Calculated properties

Hf2TiZrN4 in P2/m / MACE-MPA-0 (machine-learned potential) / formation energy -1.8 eV per atom
trigonal GaAlAsSb in P3m1 / GGA-PBEsol (remark: doubtful: the gap is so narrow that the bands may be inverted) / m_e* 0.11 mₑ
tetragonal ordered Li3Sb0.5As0.5 in P4/mmm, 1/1 superlattice / r2SCAN meta-GGA / hole effective mass (harmonic mean over directions) 0.328 mₑ
rhombohedral BeZn4S4Te in R3m / HISS / atomic volume 20 Å³ per atom